We ran r²SCAN+rVV10 on rescaled rev-vdW-DF2 geometries on subsurface interstitial N under the stepped Ir(211) surface (the most weakly bound atom of an adsorbed layer of 5.5 N atoms/nm² (4 per cell), with the others left on the surface, most stable site up to 2.15 Å deep) (remark: the same calculation in rev-vdW-DF2 missed its lab check on pure metals; reference state: metastable, as a structure with two adatoms bonded lies lower) and found that its E − E(N on surface) is 1.73 eV. We ran rev-vdW-DF2 on an interstitial N atom in the subsurface layers of the Al/Ni-terminated NiAl(110) slab (the most weakly bound atom of an adsorbed layer of 10.0 N atoms/nm² (7 per cell), with the others left on the surface, most stable site up to 2.15 Å deep) (remark: this method missed its lab check on pure metals; the layer reconstructs the surface, and other reconstructions may be lower; reference state: metastable, as a structure with a displaced host atom lies over 1 eV lower) and found that its E − E(N on surface) is 0.65 eV. We ran r²SCAN+rVV10 on rescaled rev-vdW-DF2 geometries on subsurface interstitial N under the Mo(100) surface (the most weakly bound atom of an adsorbed layer of 10.1 N atoms/nm² (8 per cell), with the others left on the surface, most stable site up to 2.15 Å deep) (remark: the same calculation in rev-vdW-DF2 missed its lab check on pure metals) and found that its E − E(N on surface) is 1.51 eV. We ran rev-vdW-DF2 on Sc-terminated ScSi(010) with subsurface interstitial N (axes c < a < b, 1.7 N atoms/nm², most stable site 2.15 to 4.3 Å deep) (remark: this method missed its lab check on pure metals; run without spin, though it may be magnetic; reference state: run without spin, though it may be magnetic) and found that its E − E(N on surface) is -0.21 eV. We ran BEEF-vdW on rescaled rev-vdW-DF2 geometries on a subsurface N interstitial at the Ru(10-15) stepped surface (the most weakly bound atom of an adsorbed layer of 9.9 N atoms/nm² (10 per cell), with the others left on the surface, most stable site up to 2.15 Å deep) (remark: the same calculation in rev-vdW-DF2 missed its lab check on pure metals; reference state: metastable, as a structure with two adatoms bonded lies lower) and found that its E − E(N on surface) is 0.10 eV.